Relaxed structures from a DFT study of Y on Hf's site next to interstitial H in HfSiO4 (I41/amd)

They can include metastable forms, forms that only their symmetry keeps from distorting, and reference structures, such as a clean host or a free molecule. Many lattices were held, and may come from another functional. Learned potentials proposed many of the starting structures, and made any amorphous part.

A supercell with the defect (1 H, 29 Hf, 120 O, 30 Si and 1 Y atoms, charge +1, net moment 1 μB), relaxed in HSE06:
181
Lattice="9.8718 3.2906 8.9562 3.2906 -9.8718 -8.9562 -3.2906 9.8718 -8.9562" pbc="T T T"
O -0.039 0.423 -16.769
Si -0.044 1.646 -15.69
O 1.206 -1.291 -15.08
H 1.32 -0.309 -15.054
O 1.191 1.508 -14.62
O 3.431 -0.307 -13.514
O 0.021 3.712 -13.114
Hf -0.046 1.662 -12.659
Si 3.303 -1.703 -12.592
O 2.078 -4.943 -12.272
O 4.453 1.533 -12.302
O 2.037 1.688 -12.295
O 4.523 -1.683 -11.55
O 2.057 -1.645 -11.576
Si 3.292 -4.936 -11.194
Si 3.22 1.617 -11.192
Hf 0.008 4.94 -11.196
O 0.002 0.431 -10.768
O 6.567 0.425 -10.797
O 6.532 2.84 -10.814
O -0.019 2.854 -10.781
O 3.3 -6.15 -10.114
O 3.289 -3.722 -10.11
O 3.245 0.412 -10.115
O 3.304 2.848 -10.144
Hf 3.285 -8.217 -9.721
Hf 3.296 -1.655 -9.657
Si -0.01 1.644 -9.692
Si 6.546 1.638 -9.719
Hf 3.295 4.94 -9.708
O 1.211 -1.656 -9.275
O 5.381 -1.634 -9.277
O -1.208 4.905 -9.299
O 1.216 4.902 -9.3
O 5.37 4.92 -9.298
O 7.772 1.653 -8.651
O -1.263 8.227 -8.684
O 5.37 -4.91 -8.625
O 1.212 1.638 -8.624
O 5.347 1.634 -8.625
Hf 3.303 -4.933 -8.211
Si 6.598 -1.621 -8.208
Hf 3.274 1.645 -8.203
Si 0.004 4.856 -8.216
Si 6.58 4.927 -8.215
O 3.295 -7.012 -7.797
O 3.303 -2.858 -7.789
O 3.297 -0.433 -7.79
O 3.284 3.716 -7.807
O 3.3 6.141 -7.813
O 6.599 -2.832 -7.127
O 6.593 -0.411 -7.126
O 0.002 3.642 -7.14
O 6.581 3.714 -7.133
O -0.012 6.022 -7.106
O 6.589 6.139 -7.136
Y 0.128 8.162 -6.787
Hf 6.589 -4.885 -6.732
Si 3.302 -1.644 -6.706
Hf -0.006 1.616 -6.708
Hf 6.551 1.65 -6.718
Si 3.287 4.933 -6.726
O 2.104 -4.94 -6.314
O 4.524 -4.935 -6.306
O 2.074 1.634 -6.307
O 8.656 1.62 -6.336
O 4.496 1.653 -6.304
O 2.223 8.232 -6.335
O 4.603 8.218 -6.289
O 2.085 -1.647 -5.634
O 4.517 -1.639 -5.632
O 8.666 -1.626 -5.643
O 2.078 4.933 -5.637
O 4.502 4.93 -5.644
O 8.642 4.948 -5.633
Hf 6.576 -8.121 -5.264
Si 3.31 -4.935 -5.228
Hf 6.592 -1.626 -5.219
Si 3.282 1.645 -5.221
Si 9.735 1.677 -5.15
Hf 0.002 4.911 -5.228
Hf 6.563 4.939 -5.224
Si 3.386 8.219 -5.223
O 6.59 -6.124 -4.807
O 6.587 -3.701 -4.815
O -0.004 0.418 -4.808
O 6.579 0.445 -4.81
O 0.001 2.849 -4.81
O 6.588 2.86 -4.809
O -0.019 7.031 -4.754
O 6.613 7.003 -4.811
O 9.883 0.431 -4.159
O 3.302 -3.726 -4.149
O 9.867 -3.73 -4.142
O 3.291 0.432 -4.145
O 3.281 2.858 -4.14
O 9.738 2.875 -4.082
O 3.327 7.01 -4.137
O 3.33 9.431 -4.137
Si 6.584 -4.903 -3.728
Hf 9.877 -1.661 -3.734
Hf 3.298 -1.645 -3.733
Si -0.004 1.635 -3.733
Si 6.569 1.651 -3.72
Hf 3.287 4.933 -3.734
Si 6.604 8.219 -3.735
O 1.213 -1.65 -3.332
O 5.375 -1.639 -3.314
O 7.803 -1.636 -3.332
O 1.214 4.943 -3.32
O 5.357 4.931 -3.321
O 7.777 4.942 -3.309
O 5.371 -4.922 -2.653
O 7.799 -4.932 -2.656
O 5.391 8.216 -2.651
O 1.205 1.64 -2.647
O 7.782 1.633 -2.637
O 5.356 1.65 -2.642
O 7.81 8.218 -2.647
Hf 9.867 -4.937 -2.242
Si 6.595 -1.642 -2.24
Hf 3.282 1.642 -2.238
Hf 9.851 1.643 -2.193
Si 6.562 4.933 -2.231
Hf 3.325 8.218 -2.232
O 3.269 -2.866 -1.852
O 3.269 -0.43 -1.851
O 9.879 -2.864 -1.833
O 9.879 -0.436 -1.835
O 3.284 3.722 -1.822
O 3.3 6.153 -1.828
O 6.624 -2.867 -1.173
O 6.613 -0.427 -1.162
O 6.569 3.72 -1.151
O 6.572 6.149 -1.152
O 6.551 10.301 -1.176
Si 9.887 -1.65 -0.753
Si 3.275 -1.648 -0.775
Hf 6.602 8.215 -0.754
Hf 6.567 1.641 -0.738
Si 3.293 4.941 -0.749
O 11.083 -4.947 -0.343
O 2.062 1.645 -0.327
O 4.489 1.642 -0.32
O 8.656 1.64 -0.327
O 4.525 8.253 -0.331
O 4.559 -1.66 0.214
O 11.106 -1.651 0.323
O 8.681 -1.648 0.33
O 8.648 4.918 0.339
O 4.505 4.953 0.334
Hf 6.616 -1.646 0.732
Hf 6.535 11.525 0.65
Si 9.868 1.631 0.757
Si 3.273 1.675 0.756
Hf 6.58 4.941 0.751
O 6.586 0.437 1.153
O 6.571 2.864 1.161
O 6.585 7.042 1.151
O 6.646 9.496 1.193
O 9.881 0.42 1.834
O 9.868 2.842 1.835
O 3.27 2.916 1.819
O 3.261 0.516 1.894
Hf 9.91 -1.657 2.23
Si 6.577 1.647 2.236
Si 6.595 8.248 2.24
O 5.365 4.947 2.648
O 7.789 4.93 2.653
O 7.792 1.635 3.317
O 5.365 1.66 3.327
O 7.798 8.216 3.333
Hf 9.883 1.63 3.723
Si 6.577 4.931 3.731
O 9.905 -0.435 4.149
O 6.567 3.711 4.807
Hf 6.615 1.63 5.208
O 8.655 1.635 5.617
O 8.651 4.931 6.301
Si 9.87 1.639 6.691
O 9.839 2.856 7.77
